Crystal, Case, Theory, Remark, Energy relative to 0.937 rock-salt MgO + 0.063 rock-salt BaO [meV per formula unit]
Ba-doped rock-salt MgO (1 Ba replacing Mg in 16 formula units), at zero stress, HSE06 on r2SCAN+rVV10 geometries, not checked against measurements, 298.8